According to DFT-r2SCAN, Ag at the Σ13 (320) symmetric tilt grain boundary about [001] in fcc Cu (one impurity atom per 0.69 nm²) (remark: this method missed its lab check) has a segregation energy from a substitutional site in bulk Cu (negative if bound) (most stable site) of -0.68 eV.

At the DFT-r2SCAN level, interfacial S in the Cu(111)/Ti-TiN(111) coincidence interface (Ti-terminated TiN) (interfacial solute density of one atom per 0.66 nm², 4:3 surface cells in coincidence at 30°, TiN side strained by -2.4% and -2.4%) (remark: not checked against measurements; an idealized interface, with no sites tried inside the TiN) shows a segregation energy from a substitutional site in bulk Cu (negative if bound) (most stable site) of -1.16 eV.